DFT results

A Ga atom (neighbours O at 1.87, 1.87, 1.94 and 1.95 Å; H at 1.68 Å; nearest metal Ga at 2.83 Å; 1.68 Å from the defect) at an O vacancy holding two H (charge 0; as two H on metals; the missing O was bonded to 2 Ga and 2 Zn; nearest metals Zn at 1.8 Å, Ga at 2.0 Å, Ga at 2.1 Å, Zn at 2.3 Å and Ga at 3.3 Å) in a-Ga-Zn-O (cation ratio Ga:Zn = 5:1) was studied in HSE06 on r2SCAN geometries (remark: such values missed their lab check; a learned potential made the glass), where its nuclear quadrupole coupling constant C_Q of ⁷¹Ga equals 14.7 MHz and its asymmetry parameter η of the electric field gradient tensor equals 0.47. Within r2SCAN+rVV10, AlN (wurtzite), B content 12.5% of cation sites (zero stress, one Al42B6N48 SQS supercell, best unconstrained minimum-energy path found for switching 48 f.u.) is found to have a volume per cation site (TS) of 19.88 Å³, a c/a ratio at the saddle point of 1.617 and a computed E_gap (at the transition state) of 4.6 eV. An O atom (bonded to 3 In; 3.34 Å from the defect) at interstitial H (charge +1; as a hydroxyl; nearest metals Ga at 2.5 Å, In at 2.7 Å, In at 2.8 Å, Ga at 3.1 Å and In at 3.1 Å) in amorphous InGaZnO4 was studied in r2SCAN (remark: not checked against measurements; a learned potential made the glass; without the cell's charged background, about 0.2 eV higher per unit of positive charge; with the core hole its sign may differ), where its O 1s binding energy shift without final-state effects, relative to the O average in the defect-free film equals -0.81 eV and its O 1s binding energy shift in the initial-state approximation, relative to the same atom without the defect equals 0.07 eV. Within r2SCAN, an O atom (bonded to 1 In, 1 Ga and 1 Zn; 3.74 Å from the defect) at an O vacancy (charge +2; the missing O was bonded to 1 Ga and 2 Zn; nearest metals Zn at 2.0 Å, Ga at 2.1 Å, Zn at 2.3 Å, In at 3.5 Å and Ga at 3.6 Å) in non-crystalline In–Ga–Zn oxide with [In]:[Ga]:[Zn] = 4:2:3 (remark: not checked against measurements; a learned potential made the glass; without the cell's charged background, about 0.2 eV higher per unit of positive charge; with the core hole its sign may differ) is found to have an O 1s binding energy shift without final-state effects, relative to the O average in the defect-free film of -0.16 eV and an O 1s binding energy shift in the initial-state approximation, relative to the same atom without the defect of 0.26 eV. (Mg, Ge)-codoped w-AlN with Mg on 4.17% and Ge on 4.17% of cation sites (relaxed lattice parameters and positions (zero stress), one Al44Mg2Ge2N48 SQS, no configurational averaging) was studied in LDA (remark: the same calculation in r2SCAN+rVV10 missed its lab check), where its high-frequency relative permittivity ε∞ perpendicular to c equals 4.51 and its ε∞ parallel to c equals 4.72. the clean (110) surface of InP following HBr adsorption to a coverage of 6.1 molecules/nm² (1.47 nm² surface cell) was studied in r2SCAN+rVV10 (remark: a rebuilt layer, which a real surface needn't reach; this method missed its lab check on level shifts), where its E_HOMO of the slab's top half (vs. vacuum level) equals -7.23 eV and its LUMO level of the upper half of the slab relative to vacuum equals -5.41 eV. Within scalar-relativistic r2SCAN, an isolated neutral Al–Se atom pair (lowest electronic state found, head-on collision, vs. center-of-mass energy) (remark: not checked against measurements) is found to have a minimum internuclear distance at a collision energy of 1000 eV of 0.4814 Å and a minimum internuclear distance at a collision energy of 3000 eV of 0.3173 Å. the N-transfer step from adsorbed CH3N to the W(110) surface, CH3N* → CH3* + N* was studied in RPBE//rev-vdW-DF2 (remark: not checked against measurements), where its ΔrE for separately adsorbed species equals -0.41 eV. gaseous Pt(MeCp) (name: (methylcyclopentadienyl)platinum) was studied in ωB97X-D3(BJ), where its net atomic charge of platinum in the Hirshfeld scheme equals 0.06 e, its Hirshfeld charge of the methylcyclopentadienyl group equals -0.06 e, its Hirshfeld atomic spin population of platinum equals 0.37 and its Hirshfeld spin on the C₅H₄Me ligand equals 0.63. NH on (2×1) Si0.5Ge0.5(100) with the dimer dangling bonds saturated by hydrogen, one H per dimer atom (not dissociated, surface concentration 0.82E14 cm-2) was studied in rev-vdW-DF2//r2SCAN+rVV10 (remark: not checked against measurements; one random arrangement of the alloy; at best metastable, as a reacted form is lower in r2SCAN+rVV10; a bond of the surface opens), where its adsorption energy E_ads (negative = exothermic) equals -2.99 eV. The Na(i) defect in ordered inverse spinel zinc orthostannate (P4122) was studied in HSE06 + a hydrogenic model with r2SCAN's band mass (remark: a lower state may be missing; the host's gap may be too narrow; this method missed its lab check), where its trap level Et − Ev (+1/0) equals 3.30 eV and its trap depth Ec − Et (+1/0) equals 0.03 eV. the gas-phase reaction ZnH(OEt) → ZnH(OH) + C2H4 was studied in ωB97M-V//PBE0-D3(BJ) (remark: not checked against measurements), where its ΔH‡_298K for a single step equals 252.5 kJ mol⁻¹, its Gibbs free energy of activation at 298 K and 1 bar (one step) equals 252 kJ mol⁻¹, its Gibbs free energy of activation at 500 K and 1 bar (one step) equals 251 kJ mol⁻¹ and its Gibbs free energy of activation at 700 K and 1 bar (one step) equals 250 kJ mol⁻¹.